Computed values

Within DFT-r2SCAN, orthorhombic AgMn2FeSe4 in #31 is found to have a maximum local magnetic moment of 4.19 Bohr magnetons, a μ0M of 0.30 T and an energy of the lowest non-ferromagnetic order relative to the ferromagnetic state of -284 meV per magnetic atom.